DFT results

We ran ωB97M-V//ωB97X-D3(BJ) on the gas-phase dissociative electron attachment e⁻ + GaMe2(AsH3) → GaMe2⁻ + AsH3 (remark: not checked against measurements) and found that its thermochemical reaction threshold ΔE(0 K) is -0.83 eV.
When the gas-phase dissociative electron attachment e⁻ + InMe2(OH) → InMe2⁻ + OH is calculated with ωB97M-V//ωB97X-D3(BJ) (remark: not checked against measurements), the thermochemical reaction threshold ΔE(0 K) is 2.76 eV.
When dissociative electron capture by gaseous RuH(CO) to give Ru(CO)⁻ and atomic hydrogen is calculated with CCSD(T)//ωB97X-D3(BJ) (remark: not checked against measurements; spin-contaminated), the thermochemical reaction threshold ΔE(0 K) is 1.54 eV.
When the gas-phase dissociative ionization e⁻ + SiCl2(OEt) → SiCl(OEt) + Cl⁺ + 2 e⁻ is calculated with ωB97M-V//ωB97X-D3(BJ) (remark: not checked against measurements), the thermochemical reaction threshold ΔE(0 K) is 15.54 eV.
When the gas-phase dissociative ionization e⁻ + SiCl2(NMe2)2 → SiCl2(NMe2)⁺ + NMe2 + 2 e⁻ is calculated with B2GP-PLYP-D3(BJ)//ωB97X-D3(BJ) (remark: not checked against measurements), the thermochemical reaction threshold ΔE(0 K) is 10.76 eV.
When the gas-phase ion-pair formation e⁻ + TaCl5 → TaCl4⁺ + Cl⁻ + e⁻ is calculated with CCSD(T)//ωB97X-D3(BJ) (remark: not checked against measurements), the thermochemical reaction threshold ΔE(0 K) is 7.21 eV.
We ran ωB97M-V//ωB97X-D3(BJ) on dissociative electron capture by gaseous TiH2F2 to give TiHF2 + H⁻ (remark: not checked against measurements) and found that its thermochemical reaction threshold ΔE(0 K) is 1.57 eV.
We ran CCSD(T)//ωB97X-D3(BJ) on the gas-phase dissociative electron attachment e⁻ + H2NO → NH2⁻ + O (remark: not checked against measurements) and found that its thermochemical reaction threshold ΔE(0 K) is 2.97 eV.
We ran r²SCAN-D4//ωB97X-D3(BJ) on the gas-phase ion-pair formation e⁻ + MgCl(NMe2) → Mg(NMe2)⁺ + Cl⁻ + e⁻ (remark: not checked against measurements; a ground state's spin is unsure) and found that its thermochemical reaction threshold ΔE(0 K) is 7.90 eV.
We ran r²SCAN-D4//ωB97X-D3(BJ) on dissociative ionization of gas-phase Si(CF3)Cl2 by electron impact to give Si(CF3)Cl⁺ + Cl + 2e⁻ (remark: not checked against measurements) and found that its thermochemical reaction threshold ΔE(0 K) is 12.75 eV.
When the gas-phase dissociative ionization e⁻ + EtCHO → CH2CH2CHO⁺ (much stretched) + H + 2 e⁻ (parent molecule: propanal) is calculated with r²SCAN-D4//ωB97X-D3(BJ) (remark: DFT may falsely share the charge between the ion's pieces), the thermochemical reaction threshold ΔE(0 K) is 12.29 eV.
When dissociative electron capture by gaseous NiOBr to give NiO + Br⁻ is calculated with B2GP-PLYP-D3(BJ)//ωB97X-D3(BJ) (remark: not checked against measurements; spin-contaminated), the thermochemical reaction threshold ΔE(0 K) is -0.02 eV.
We ran ωB97M-V//ωB97X-D3(BJ) on dissociative ionization of gas-phase HfCl4(OH2) by electron impact to give HfCl3(OH2)⁺ + Cl + 2e⁻ (remark: not checked against measurements) and found that its thermochemical reaction threshold ΔE(0 K) is 11.23 eV.
When dissociative electron capture by gaseous IrF(CO)3 to give Ir(CO)3 + F⁻ is calculated with B2GP-PLYP-D3(BJ)//ωB97X-D3(BJ) (remark: not checked against measurements), the thermochemical reaction threshold ΔE(0 K) is 1.28 eV.
When the gas-phase dissociative electron attachment e⁻ + BCl2(NEtMe) → BCl(NEtMe)⁻ + Cl is calculated with CCSD(T)//ωB97X-D3(BJ) (remark: not checked against measurements), the thermochemical reaction threshold ΔE(0 K) is 4.51 eV.
We ran B2GP-PLYP-D3(BJ)//ωB97X-D3(BJ) on dissociative electron capture by gaseous BBr2 to give BBr + Br⁻ (remark: not checked against measurements) and found that its thermochemical reaction threshold ΔE(0 K) is -0.37 eV.
We ran CCSD(T)//ωB97X-D3(BJ) on the gas-phase dissociative electron attachment e⁻ + nBu → nPr + CH2⁻ (parent molecule: butyl radical) (remark: not checked against measurements) and found that its thermochemical reaction threshold ΔE(0 K) is 3.53 eV.
We ran r²SCAN-D4//ωB97X-D3(BJ) on the gas-phase dissociative electron attachment e⁻ + BCl2(NHtBu) → BCl2 + NHtBu⁻ (remark: not checked against measurements) and found that its thermochemical reaction threshold ΔE(0 K) is 4.54 eV.
When the gas-phase dissociative electron attachment e⁻ + BCpCl2 → BCpCl⁻ + Cl is calculated with PBE0-D3(BJ)//ωB97X-D3(BJ) (remark: not checked against measurements), the thermochemical reaction threshold ΔE(0 K) is 3.25 eV.
When the gas-phase dissociative electron attachment e⁻ + SiI(OMe)2 → Si(OMe)2 + I⁻ is calculated with r²SCAN-D4//ωB97X-D3(BJ) (remark: not checked against measurements), the thermochemical reaction threshold ΔE(0 K) is -1.37 eV.
When dissociative electron capture by gaseous SiHF2I to give SiHFI + F⁻ is calculated with PBE0-D3(BJ)//ωB97X-D3(BJ) (remark: not checked against measurements), the thermochemical reaction threshold ΔE(0 K) is 3.17 eV.
We ran ωB97M-V//ωB97X-D3(BJ) on the gas-phase dissociative ionization e⁻ + SiH3Me → SiH3 + CH3⁺ + 2 e⁻ (remark: not checked against measurements) and found that its thermochemical reaction threshold ΔE(0 K) is 13.55 eV.
When dissociative electron capture by gaseous AlCl3(C2H4) to give AlCl2(C2H4) + Cl⁻ is calculated with B2GP-PLYP-D3(BJ)//ωB97X-D3(BJ) (remark: not checked against measurements), the thermochemical reaction threshold ΔE(0 K) is 0.90 eV.
When the gas-phase electron-impact dissociative ionization YF + e⁻ → F⁺ + Y + 2e⁻ is calculated with ωB97M-V//ωB97X-D3(BJ) (remark: not checked against measurements; an atom's spin-orbit lowering may be too small), the thermochemical reaction threshold ΔE(0 K) is 24.29 eV.
We ran PBE0-D3(BJ)//ωB97X-D3(BJ) on the EI fragmentation SiF2(NH2)2 + e⁻ → [NH2]⁺ + SiF2(NH2) + 2e⁻ (gas phase) (remark: not checked against measurements) and found that its thermochemical reaction threshold ΔE(0 K) is 15.93 eV.
When the gas-phase dissociative ionization e⁻ + Sb(OEt) → Sb + OEt⁺ (rearranged) + 2 e⁻ is calculated with r²SCAN-D4//ωB97X-D3(BJ) (remark: not checked against measurements), the thermochemical reaction threshold ΔE(0 K) is 8.82 eV.
When the gas-phase ion-pair formation e⁻ + MeOCH2CH2OMe → CH3OCH2CH2O⁺ (as loosely held pieces) + CH3⁻ + e⁻ (parent molecule: 1,2-dimethoxyethane) is calculated with B2GP-PLYP-D3(BJ)//ωB97X-D3(BJ) (remark: not checked against measurements), the thermochemical reaction threshold ΔE(0 K) is 9.08 eV.
We ran PBE0-D3(BJ)//ωB97X-D3(BJ) on the gas-phase dissociative electron attachment e⁻ + MoO2Cl2(OMe2) → MoO2Cl2⁻ + Me2O (remark: not checked against measurements) and found that its thermochemical reaction threshold ΔE(0 K) is -2.18 eV.
We ran PBE0-D3(BJ)//ωB97X-D3(BJ) on the gas-phase dissociative ionization e⁻ + CH2(SiMe3)2 → (CH3)2SiCH2Si(CH3)3⁺ (rearranged) + CH3 + 2 e⁻ (parent molecule: bis(trimethylsilyl)methane) (remark: not checked against measurements) and found that its thermochemical reaction threshold ΔE(0 K) is 9.42 eV.
We ran PBE0-D3(BJ)//ωB97X-D3(BJ) on the gas-phase ion-pair formation e⁻ + PtCl(CO)2 → Pt(CO)2⁺ + Cl⁻ + e⁻ (remark: not checked against measurements) and found that its thermochemical reaction threshold ΔE(0 K) is 7.65 eV.
We ran B2GP-PLYP-D3(BJ)//ωB97X-D3(BJ) on the gas-phase dissociative electron attachment e⁻ + InCl2(NSi2H6) → InCl2⁻ + NSi2H6 (remark: not checked against measurements) and found that its thermochemical reaction threshold ΔE(0 K) is -0.01 eV.
When the gas-phase dissociative ionization e⁻ + nOctSH → CH3CH2CH2CH2CH2CH2CH2CH2S⁺ (rearranged) + H + 2 e⁻ (parent molecule: 1-octanethiol) is calculated with r²SCAN-D4//ωB97X-D3(BJ) (remark: not checked against measurements), the thermochemical reaction threshold ΔE(0 K) is 10.00 eV.